Computed values

* TaTi4CN4 in P3m1: r2SCAN meta-GGA magnetic moment 0.19 μB per atom
* Pr2Zn2Al4SiGe in Amm2: PBEsol+SOC magnetic moment 0.46 μB per atom